Calculated properties

Compound	Symmetry	System	Theory	Remark	²⁷Al principal hyperfine constant Aii (smallest in magnitude) [MHz]	Principal ²⁷Al hyperfine coupling of second-largest magnitude [MHz]	Principal ²⁷Al hyperfine coupling of largest magnitude [MHz]
sapphire (Al₂O₃)	-	Ge-Y pair (Ge_Al–Y_Al), charge 0, spin 1/2, about C3 symmetry, nucleus: Al with 6 O at 1.84 to 1.99 Å, 3.49 Å from the atom with the most spin, mean of 3 alike	HSE06	this charge is never the stable one; the isotropic part lacks core polarization	3.40	3.75	5.83
wurtzite AlN	P6₃mc	Ca-Mg pair (Ca_Al–Mg_Al), charge -1, spin 1/2, about Cs symmetry, nucleus: Al with 4 N at 1.86 to 1.89 Å, 1.86 Å from the atom with the most spin, mean of 2 alike	HSE06	the isotropic part lacks core polarization	-27.2	-29.8	-30.6